First-principles data

Calculations on the gas-phase dissociative ionization e⁻ + NbF4(NEtMe) → NbF3(NEtMe)⁺ + F + 2 e⁻ with r²SCAN-D4//ωB97X-D3(BJ) (remark: not checked against measurements) yield a thermochemical onset at 0 K of 12.09 eV.
With PBE0-D3(BJ)//ωB97X-D3(BJ), we obtain for the gas-phase dissociative ionization e⁻ + MnCp(C2Me2)(CO) → Mn(C2Me2)(CO)⁺ + Cp + 2 e⁻ (C2Me2: 2-butyne) (remark: not checked against measurements; a ground state's spin is unsure) a thermochemical onset at 0 K of 8.91 eV.
With PBE0-D3(BJ)//ωB97X-D3(BJ), we obtain for the gas-phase ion-pair formation e⁻ + Ti(NHtBu)(OMe)3 → Ti(OMe)3⁻ + NHtBu⁺ (rearranged) + e⁻ (remark: not checked against measurements) a thermochemical onset at 0 K of 8.20 eV.
With CCSD(T)//ωB97X-D3(BJ), we obtain for the gas-phase dissociative electron attachment e⁻ + RhCp(C2H4) → RhCp⁻ + C2H4 (remark: not checked against measurements; some of this molecule's thresholds have a large triples correction) a thermochemical onset at 0 K of 1.25 eV.
Calculations on the gas-phase dissociative ionization e⁻ + HfBr(NMe2)3 → HfBr(NMe2)2 + NMe2⁺ (rearranged) + 2 e⁻ with B2GP-PLYP-D3(BJ)//ωB97X-D3(BJ) (remark: not checked against measurements) yield a thermochemical onset at 0 K of 10.07 eV.
With ωB97M-V//ωB97X-D3(BJ), we obtain for the gas-phase dissociative electron attachment e⁻ + ZrF4(PH3) → ZrF3(PH3)⁻ (as loosely held pieces) + F (remark: not checked against measurements) a thermochemical onset at 0 K of 5.95 eV.
With CCSD(T)//ωB97X-D3(BJ), we obtain for dissociative electron attachment to gas-phase TiCl3(NCO) forming NCO⁻ and TiCl3 (remark: not checked against measurements; some of this molecule's thresholds have a large triples correction) a thermochemical onset at 0 K of 0.62 eV.
With B2GP-PLYP-D3(BJ)//ωB97X-D3(BJ), we obtain for the gas-phase dissociative electron attachment e⁻ + La(NH2)(OEt)2 → La(NH2)(OEt)⁻ + OEt (remark: not checked against measurements; a structure keeps a stray imaginary mode) a thermochemical onset at 0 K of 4.06 eV.